Compound & Space group & Case & Method & Remark & Result \\
\hline
LiSrGe2 (lithium strontium germanide) & Pnma & - & DFT (r2SCAN) & - & rms electron velocity at the Fermi level 5.73 10⁵ m/s; ħω_p,a 3.43 eV; plasma frequency for light polarized along b 4.01 eV; ħω_p,c 1.38 eV \\
Pd-Cu compound PdCu7 & Fm-3m & - & DFT (r2SCAN) & - & calculated electronic band gap 0.0 eV \\
MgCdSe2 (magnesium cadmium selenide) & Pna21 & temperature: 300 & DFT (r2SCAN) & - & r2SCAN Boltzmann-transport lattice thermal conductivity κ_l along the best-conducting direction at 300 K 5.33 W/m-K; lattice contribution to the thermal conductivity at 300 K (directional average, single isotope per element, r2SCAN + BTE) 4.87 W/m-K; four-phonon scattering fraction for heat-carrying modes at 300 K from the Boltzmann transport equation with r2SCAN 17.1 %; thermal-conductivity-weighted median phonon mean free path at 300 K from r2SCAN BTE calculations 131.0 nm; aa component of the lattice thermal conductivity tensor at 300 K (BTE with r2SCAN force constants) 4.41 W/m-K; κ_lat,b (300 K, BTE, r2SCAN) 4.52 W/m-K \\
La3Si6N11 & P4bm & - & HSE06, of the electrons alone, at long wavelengths & - & refractive index 2.200; birefringence δ 0.067 \\
Zr8SnSi7 (zirconium tin silicide) & P-1 & - & DFT (r2SCAN) & - & incompressibility 141 GPa \\
BiSc3Te2 & R-3m & (01-15) surface & DFT (r2SCAN) & - & E_surf 0.7 J/m² \\
La2RuRh4B4 (lanthanum ruthenium rhodium boride) & Fmmm & (111) surface plane & DFT (r2SCAN) & - & electron work function 3.1 eV \\
As1 Mg2 P3 Sn2 (310) surface & C2 & - & r2SCAN+rVV10 & may be polar & E_surf 1.0 J/m² \\